Task: estimate the transition-state theory on ωB97M-V//r²SCAN+rVV10 result for the reaction O-H* + MgCp2 → O-Mg(C5H5)* + CpH (first ligand exchange) on α-cristobalite SiO2(101) surface with a single-silanol density of 4.9 nm⁻² (1.63 nm² cell) (remark: r2SCAN+rVV10 missed its lab check on barriers; the products lie above the transition state).
Answer: log₁₀ of the first-order rate constant for reaction from the adsorbed state, in s⁻¹, at 100 °C 7.5, log₁₀ of the first-order rate constant for reaction from the adsorbed state, in s⁻¹, at 200 °C 8.6, log₁₀ of the first-order rate constant for reaction from the adsorbed state, in s⁻¹, at 300 °C 9.3 and log₁₀ of the first-order rate constant for reaction from the adsorbed state, in s⁻¹, at 400 °C 9.8

Task: estimate the optB88-vdW on rev-vdW-DF2 geometries result for an ordered monolayer of the alkyne C8H6 (R-C≡CH → RCC* + ½ H2, R = phenyl) on clean Mo(110) (3.58 molecules per nm², 1 per cell) (remark: not checked against measurements).
Answer: reaction energy per molecule relative to the uncoated surface and gas-phase molecules (negative = favorable) -3.69 eV

Q: What does scalar-relativistic ωB97M-V give for the isolated neutral O–Y diatomic system (lowest electronic state found, head-on collision, by centre-of-mass energy) (remark: not checked against measurements)?
A: The r_min at 1000 eV is 0.4303 Å and the r_min at 3000 eV is 0.2796 Å.

Q: What does HISS give for a Be-on-Si substitution in 4H-silicon carbide (on the hexagonal site of Si, net spin 1 μB at charge -1 and 0 μB at charge -2) (remark: this method missed its lab check)?
A: The (1−/2−) level relative to the valence band maximum is 1.48 eV and the (1−/2−) level's depth below the conduction band minimum is 2.20 eV.
Experiment gives SiC (6H, P63mc) a defect level above the valence band of 0.6 eV (for Be, acceptor, second level, thermal ionisation). Experiment gives SiC (phase not stated) a defect level above the valence band of 0.6 eV (for Be, acceptor, second of two levels, simplified model analysis, Hall measurements).

Q: What does r²SCAN + transition-state theory with r²SCAN vibrations give for an isolated surface vacancy on fcc-Cu(111) (ideal cut) (remark: this method missed its lab check on pure metals' adatoms)?
A: The log10 of the defect diffusion coefficient in cm²/s at 300 °C is -8.6, the log10 of the surface-layer thickness times mass-transport surface diffusivity, δD_s, in cm³/s at 100 °C is -31.2, the log10 of the surface-layer thickness times mass-transport surface diffusivity, δD_s, in cm³/s at 300 °C is -23.6 and the log10 of the surface-layer thickness times mass-transport surface diffusivity, δD_s, in cm³/s at 400 °C is -21.5.

Task: estimate the r2SCAN result for an O atom (bonded to 1 Ga and 2 Zn at 1.81 to 1.99 Å) in amorphous InGaZnO4 of low density (4.75 g/cm³) (defect-free, quenched sample 1) (remark: such values missed their lab check; a learned potential made the glass).
Answer: ¹⁷O quadrupole coupling C_Q (eQV_zz/h) 4.38 MHz and electric-field-gradient (EFG) asymmetry η 0.64

Q: What does ωB97M-V/SMD//B3LYP-D4 with 12 explicit outer waters give for the aqueous complexation reaction [Zn(H2O)6]2+ + C5H5N = [Zn(C5H5N)(H2O)5]2+ + H2O (ligand, in any protonation state: pyridine) (remark: this method missed its lab check; the method's mean absolute error on like measurements is 1.8 log units)?
A: The lg K for complex formation at 25 °C is 3.5 and the standard Gibbs free energy change for the reaction at 25 °C is -20.0 kJ/mol.

Q: What does B2GP-PLYP-D3(BJ)//ωB97X-D3(BJ) give for gaseous MnBr(CO)4 (name: bromotetracarbonylmanganese) (remark: not checked against measurements; spin-contaminated)?
A: The electron affinity at the fixed neutral geometry is 1.48 eV, the adiabatic electron affinity (AEA) is 2.04 eV and the vertical detachment energy of the anion is 2.22 eV.

Task: estimate the r2SCAN result for a native W interstitial in Al5W in P6322 (remark: this method missed its lab check on diffusion in compounds; its lowest form is W on Al's site plus Al interstitial; a lower path may exist; may depend on the cell's size).
Answer: E_TS for migration along [001], with the unreconstructed defect as the energy zero 0.48 eV

Task: estimate the harmonic transition-state theory on optB88-vdW//rev-vdW-DF2 result for the reaction Rh(Me-amd)(CO)2* + H* → Rh(CO)2* + HMe-amd* on Al/Rh-terminated RhAl(110) (HMe-amd: N,N'-dimethylacetamidine, Me-amd: N,N'-dimethylacetamidinate) (remark: the same calculation in rev-vdW-DF2 missed its lab check on barriers; the saddle is only one stage's, and another may be higher; DFT didn't follow the whole path).
Answer: log10(k_f/s⁻¹) at 200 °C, per site at unit coverages 1.5, log10(k_f/s⁻¹) at 300 °C, per site at unit coverages 3.6, log10(k_f/s⁻¹) at 400 °C, per site at unit coverages 5.2 and log10 k_b (s⁻¹ per site, unit coverages) at 300 °C 3.8

Task: estimate the r²SCAN+rVV10//rev-vdW-DF2 result for the reaction NH3* + F* → NH2* + HF* on Co(0001) (remark: the same calculation in rev-vdW-DF2 missed its lab check; the top lies below the separated reactants or products).
Answer: activation energy relative to the separately adsorbed reactants 1.05 eV

Q: What does ωB97M-V//ωB97X-D3(BJ) give for gaseous Sb(SiMe3) (name: (trimethylsilyl)antimony)?
A: The Sb 5p contribution to the orbital occupied by the extra electron at the optimized anion geometry is 91 % and the r_rms of the extra electron's orbital in the relaxed anion is 2.0 Å.

Task: estimate the ωB97M-V/C-PCM//B3LYP-D4 result for Ge–Ge bond scission by HF2⁻ in water for the germanium model cluster Ge(GeH3)F2–GeH3 (3 further explicit waters, etchant at 1 mol/L, associative path) (remark: this method missed its lab check; the change with temperature is unreliable; the vibrations don't confirm a saddle; B3LYP-D4 and ωB97M-V disagree, so the saddle may be misplaced; ωB97M-V's barriers for Ge and SiGe are far above those from measured etch rates).
Answer: log10(k_Eyring/s⁻¹) per bond at 80 °C with 1 mol/L etchant -6.6

Task: estimate the HSE06 ΔSCF on r²SCAN geometries result for a defect pair of a Cl-on-Se substitution and a P-on-Se substitution in 2H-tungsten diselenide in P63/mmc (2H polytype, at the measured lattice, charge 0, atom: P with 3 W at 2.43 Å, part of the defect) (remark: such values missed their lab check, which had only other elements).
Answer: P 2p BE shift referenced to the phosphorus-on-selenium defect with charge -1 0.49 eV

Q: What does rev-vdW-DF2 give for the decomposition of the BF adsorbate to B and F adatoms on rhodium (211) (remark: this method missed its lab check)?
A: The transition-state energy relative to the adsorbed reactant is 1.62 eV.

Task: estimate the HSE06 result for a dangling bond of C3≡Si• type near the Al2O3/4H-SiC(0001) interface (0.9 Å into the 4H-SiC from interface 1, the Si face, (0001), of 4H-SiC against Al2O3) (remark: one site in one model; this method missed its lab check).
Answer: isotropic 29Si hyperfine splitting constant of the atom bearing the most spin density, in the 0 charge state -520.1 MHz